Simulation summary

We ran PBEsol on HSE06 geometries on Ni at the Si position in sinoite (Si$_{2}$N$_{2}$O) (charge +1, spin 5/2, about C1 symmetry, nucleus: Ni with 1 O at 1.75 Å and 3 N at 1.85 to 1.89 Å, part of the defect and with the most spin) (remark: transition-metal guests' couplings missed their lab check; much of the isotropic part may be the PAW potential's error; the orbital term is left out, and may be large) and found that its A$_{iso}$(⁶¹Ni) is 32.7 MHz.